{"formula": "Pt2CdB", "sg": "P-3m1", "xc": "mBEEF", "remark": "doubtful: it relaxed to a cell whose proportions differ from the given one's by over 8%", "electronic DOS in a window of about ±0.2 eV centered on the Fermi energy [states/eV per atom]": 0.354, "average electron speed at the Fermi level [10⁵ m/s]": 6.903}
{"formula": "YTeH", "sg": "P-6m2", "case": "uniaxially strained by -3.6% along [0001]", "xc": "r2SCAN+rVV10", "average volume per atom [Å³ per atom]": 19}
{"formula": "Ca2Au2Ga", "sg": "C2/m", "xc": "HSE12s", "average volume per atom [Å³ per atom]": 24}
{"formula": "LaYOs2Ge2Si4", "sg": "Amm2", "xc": "GAM", "average volume per atom [Å³ per atom]": 17}